| Compound | System | Theory | Remark | Result |
|---|---|---|---|---|
| free-standing HfO$_2$ slab (parent phase: polar orthorhombic Pca21, orientation: (011), cation layers: 8) | polar axis c, with 1 × (O²⁻ added on the positive face and O²⁻ taken off on the negative face) per 37 Å² cell | HSE06 on r2SCAN+rVV10 geometries | this method missed its lab check; it may have no barrier to the lower form; only metastable; the k-mesh can miss a band edge | ionisation energy (from the bulk band edge, polarization's positive face) 8.09 eV; ionisation energy (from the bulk band edge, polarization's negative face) 6.28 eV |
| isolated slab with 12 metal-atom layers built from bulk non-polar Pbcn Hf$_{0.5}$Zr$_{0.5}$O$_2$ in the (011) orientation | indexed with a = 4.9 Å, b = 5.7 Å, c = 5.2 Å, alternating Hf/Zr layers, no adsorbates | one-shot HSE06 on r2SCAN+rVV10 orbitals and geometries | not checked against measurements; the k-mesh can miss a band edge | ionisation energy (face with the higher vacuum level) 8.18 eV; ionisation energy (face with the lower vacuum level) 7.79 eV; electron affinity (face with the higher vacuum level) 2.62 eV; electron affinity (face with the lower vacuum level) 2.23 eV; computed band gap (counting any surface states) 5.56 eV |
| a free-standing (010) film of 8 cation layers cut from polar orthorhombic (Pca21) ZrO2 | polar axis c, with 2 × (O replaced by 2 F) on each face per 27 Å² cell | HSE06 on r2SCAN+rVV10 geometries | this method missed its lab check; the k-mesh can miss a band edge | ionisation energy (from the bulk band edge, mean of both faces) 8.65 eV |
| self-standing TiO$_2$(001) film of 6 cationic layers derived from the bulk brookite structure | +2% biaxially strained bare slab, indexed to a 9.2 × 5.4 × 5.1 Å cell | one-shot HSE06 on r2SCAN+rVV10 orbitals and geometries | this method missed its lab check; the k-mesh can miss a band edge | ionisation energy (from the bulk band edge, mean of both faces) 8.19 eV |